Simulation summary

Crystal & Space group & System & Functional & Remark & Result \\
\hline
B$_2$(OH)$_4$(g) dissociating to HOBB(OH)$_2$(g) and OH(g) & - & parent molecule: tetrahydroxydiboron & B2GP-PLYP-D3(BJ)//ωB97X-D3(BJ) & not checked against measurements & energy required to break the bond at T = 0 K 6.26 eV \\
vacant N site near the interface of SiO$_2$ on Si$_3$N$_4$ & - & 1.8 Å deep in the a-Si$_3$N$_4$ layer measured from interface 1, bonded to 3 Si & HSE06 & one site in one model; a metastable level; the defect moves or rebonds away from this site; this method missed its lab check & E$_t$ − E$_v$ (0/-1), a-SiO$_2$ 4.76 eV; E$_{CBM}$(a-SiO$_2$) − ε(0/-1) 2.72 eV \\
Mn substituting for Ir at the Σ3 (112)[1-10] symmetric tilt grain boundary in CsCl-type IrAl & - & substituting for Ir 1.4 Å from the boundary plane, one solute atom per 0.88 nm² & r2SCAN & not checked against measurements & impurity segregation energy with respect to a substitutional lattice site in bulk IrAl (negative if bound) 0.08 eV \\
interstitial F in amorphous Ga-Zn oxide (Ga:Zn = 1:5) & - & at a site where it rests at charge -1 as a fluoride ion, with F bonded to Ga at 1.99 Å, Zn at 2.13 Å, Zn at 2.19 Å, Fermi level at the conduction band minimum, against ½F2 & HSE06 & a learned potential made the glass; not checked against measurements; one site in one model & energy of formation for charge state -1 -3.19 eV \\
α-cristobalite SiO2(101) with 4.9 single silanols per nm² & - & Hf atom (in C3H11HfO6Ti; bonded to 4 O, and to 2 O of the surface) of the adsorbed product of the step Hf-O-H* + Ti(OMe)4 → Hf-O-Ti(OMe)3* + MeOH (earlier: HfCl4 binds at O-H and loses Cl as HCl, then H2O replaces the grafted group's Cl with OH, releasing HCl (three times)), coverage 0.61 per nm² & r²SCAN+rVV10 & the product may have lower forms & smallest bond length d(Hf–O) 1.93 angstrom; length of the longest hafnium–oxygen bond 2.26 angstrom; min. Hf-O bond length (to surface) 1.97 angstrom; longest Hf–O bond length to the surface 2.42 angstrom; height h above the top non-H atom of the adsorbate-free slab 1.3 angstrom \\
gas-phase ion-pair formation e⁻ + Cu(OH)(Me-amd) → Cu(Me-amd)⁺ + OH⁻ + e⁻ & - & Me-amd: N,N'-dimethylacetamidinato & ωB97M-V//ωB97X-D3(BJ) & not checked against measurements & thermochemical reaction threshold ΔE(0 K) 8.26 eV \\
GeSi3 & P-4m2 & Bi on Ge's site, an ordered alloy, in the growth that favours it most, with chemical potentials relative to the elements of 0 eV for Bi and 0 eV for Ge & r²SCAN with HSE06 band edges & not checked against measurements & charge-state +1 formation energy (E$_F$ at the VB maximum) 0.92 eV; charge-state 0 formation energy (E$_F$ at the VB maximum) 1.77 eV; defect formation energy E^f for a mid-gap Fermi level 1.38 eV \\
non-crystalline In-Zn oxide of metal composition In:Zn = 1:1 & - & O atom (bonded to 1 In and 2 Zn; to 1 In and 3 Zn without the defect; 2.75 Å from the defect) at interstitial H (charge -1; as H on metal; nearest metals Zn at 1.6 Å, In at 1.9 Å, Zn at 2.4 Å, Zn at 2.7 Å and In at 2.8 Å) & HSE06 on r²SCAN geometries & such values missed their lab check; a learned potential made the glass; usually not the lowest form at this charge & C_Q(¹⁷O) -4.09 MHz \\
initially bare wurtzite ZnO(10$\bar{1}$0) with 1.5 O/nm² each replaced by 2 Br & - & reaction O(surface) + Br2(g) → 2 Br(surface) + 1/2 O2(g), in-plane supercell area: 1.34 nm2 & rev-vdW-DF2//r²SCAN+rVV10 & not checked against measurements & coverage-averaged reaction energy, 0 → this coverage -0.97 eV \\
gas-phase reaction CH3NC(CH3)NCH2 → CH3CNCH3 + CH2N & - & - & a collision-limit estimate on ωB97M(2)//PBE0-D3(BJ) with Lindemann falloff & not checked against measurements & upper-limit log10 k (k in s⁻¹) at 300 °C with 100 Pa of N$_2$ as bath gas -9.4 \\
InGaZnO4 & P2/m & interstitial H next to interstitial O, Ga and Zn ordered in rows, charge -1, C1 but nearly Cs symmetry & PBEsol at r²SCAN's lattice & the defect has a further local mode, which wasn't calculated & H...O separation between the hydrogen of the defect and the closest acceptor it points towards 1.956 angstrom; bond length r(O–H) in the defect centre 0.976 angstrom \\
β-trisilicon tetranitride & P6$_3$/m & Pt substitutional on Si (Pt$_{\mathrm{Si}}$), charge state 0 & r2SCAN & such values missed their lab check & ΔE$_B$(N 1s) w.r.t. perfect bulk (initial-state approx., 1 atom, 1.9 Å from defect center) 0.85 eV; N 1s binding-energy shift from the defect-free crystal in the initial-state approximation (average of 2 atoms 2.0 Å from the defect center) -0.10 eV; ΔE$_B$(N 1s) w.r.t. perfect bulk (initial-state approx., 1 atom, 2.1 Å from defect center) 0.26 eV; ΔE$_B$(N 1s) w.r.t. perfect bulk (initial-state approx., 1 atom, 2.5 Å from defect center) 1.48 eV; N 1s binding-energy shift from the defect-free crystal in the initial-state approximation (average of 2 atoms 3.2 Å from the defect center) 0.24 eV; N 1s binding-energy shift from the defect-free crystal in the initial-state approximation (average of 2 atoms 5.1 Å from the defect center) 0.30 eV \\
proton bound to O at the head-to-tail 90° domain wall on (101) in tetragonal PbTiO3 & - & defect coordinates (0.5, 0, 0.5) referred to the nonpolar parent cell, charge q = +1, wall coverage of one defect per 89 Å² & HSE06 on r²SCAN+rVV10 geometries & not checked against measurements; the periodic cell distorts the wall's potential step; uncorrected for its images' field, which can attract the wall & E$_{bind}$ (defect–wall, positive when attractive) 0.129 eV; magnitude of ΔE between the domains on either side of the wall 0.001 eV \\
amorphous Ta$_2$O$_5$ surface with an OH density of 4.7 nm⁻² & - & bis(ethylcyclopentadienyl)ruthenium adsorbed, 1.27 nm² periodic slab model & r²SCAN+rVV10 & one patch of a glass that a learned potential made; the slab has a lower form & supercell dipole moment change due to adsorption, positive when the positive end points to the vacuum 0.16 e Å; ΔZPE for adsorption 0.04 eV; ΔS$_{ads}$ (harmonic, 250 °C, 1 bar) -188 J/(mol K) \\
amorphous In-Zn oxide (In:Zn = 1:3) & - & O atom (bonded to 1 In and 3 Zn; 2.70 Å from the defect) at an O vacancy (charge 0; the missing O was bonded to 2 In and 2 Zn; nearest metals Zn at 1.6 Å, In at 2.0 Å, Zn at 2.2 Å, In at 2.6 Å and Zn at 2.7 Å) & r2SCAN & such values missed their lab check; a learned potential made the glass; it may ionize in a larger cell & C_Q(¹⁷O) 1.94 MHz; asymmetry parameter of the nuclear quadrupole interaction 0.79 \\
dissociative attachment process e + RuOBr$_3$ → Br + RuOBr$_2$⁻ in the gas phase & - & - & PBE0-D3(BJ)//ωB97X-D3(BJ) & not checked against measurements & thermochemical reaction threshold ΔE(0 K) -0.98 eV \\
isolated Li⁰–Ga⁰ atom pair & - & lowest-energy state found, separate α and β spatial orbitals & scalar-relativistic r²SCAN & - & expectation value of S² at a separation of 1.3 Å 2.02; expectation value of S² at a separation of 1.4 Å 2.02; expectation value of S² at a separation of 1.5 Å 2.02; expectation value of S² at a separation of 1.6 Å 2.01; expectation value of S² at a separation of 1.8 Å 2.01; expectation value of S² at a separation of 2 Å 2.01 \\
stack of orthorhombic Hf0.5Zr0.5O2(100) on amorphous Al2O3 & - & interface-1 & TASK & one small model of the interface; the same calculation in HSE06 missed its lab check & valence band offset (VBM of orthorhombic Hf0.5Zr0.5O2 less that of amorphous Al2O3) -0.44 eV; conduction band offset (CBM of amorphous Al2O3 less that of orthorhombic Hf0.5Zr0.5O2) 1.36 eV \\
polar orthorhombic (Pca21) ZrO2 & - & (001) film at +1% biaxial strain, single domain, axis 1 the long one and 3 along the polarization as counted from fluorite & r2SCAN & not checked against measurements & e33 piezoelectric coefficient -1.83 C/m²; e31 piezoelectric coefficient -2.60 C/m²; e32 piezoelectric coefficient -2.04 C/m²; e15 piezoelectric coefficient -0.45 C/m²; e24 piezoelectric coefficient 0.66 C/m² \\
perovskite-structured CdSnO$_3$ & - & stress-free Pnma structure, pseudocubic axes a ≤ b ≤ c, single domain, 0 K, constant strain & LDA & not checked against measurements & ε$_r$ along c between E = −1 and +1 MV/cm 93.4; polarization change ΔP along c under an applied field of 1 MV/cm 8.18 μC/cm2; stored energy density ∫E dP from 0 to 1 MV/cm along c 3.61 J/cm³ \\
Al-substituted (Rh site) asymmetric 52.2° Σ75 (3 $\bar{4}$ 0)/(2 $\bar{1}$1 10) boundary in RhAl (CsCl type) & - & energetically preferred among the arrangements tried, N$_{antisite}$/A = 6.01 nm⁻² & PBEsol + Landauer transport & the same calculation in r2SCAN missed its lab check on pure metals' clean boundaries & specific resistance 4.58 fΩ m²; mean electron reflectance with the (3 $\bar{4}$ 0) grain as the incident side 66.3 %; mean electron reflectance with the (2 $\bar{1}$1 10) grain as the incident side 66.1 %; area-normalised Landauer conductance, G/A 0.1445 ×10¹⁵ S/m² \\
Ru(0001), with a quarter layer of O in hcp hollows (2×2) & - & N atom (bonded to 2 C and Ti, and to Ru of the surface; one of 2 alike) of intact adsorbed Ti(NMe2)4, coverage 0.99 per nm² & r²SCAN on r²SCAN+rVV10 geometries & - & atoms-in-molecules (AIM) charge on N in the ground state -1.16 e; N Bader charge (core-hole state, incl. hole charge) -1.17 e; Bader electron gain ΔN of the adsorbate in response to core ionization (overestimates the transferred charge) 0.64; difference between the highest and lowest initial-state N 1s shifts of like atoms 0.05 eV \\
amorphous oxide with a metal composition of In:Ga:Zn = 2:2:1 & - & O atom (neighbours Ga at 1.85 Å (which has 4 O), In at 2.09 Å (6 O), In at 2.11 Å (6 O)), quenched structure 4, no defects, broadening of 1 eV, energy axis shifted so the ZnO peak matches experiment & r²SCAN with a full core hole & such values missed their lab check; a learned potential made the glass & location of the 5th of 5 maxima in the O K-edge absorption cross-section 546.2 eV \\
CH$_2$C_ad → CH$_2$_ad + C$_{ad}$ step on the Ru/Si-terminated RuSi(110) slab (CsCl-type lattice) & - & - & optB88-vdW//rev-vdW-DF2 & not checked against measurements & reaction energy relative to isolated adsorbed species, without coadsorbate interactions 1.31 eV \\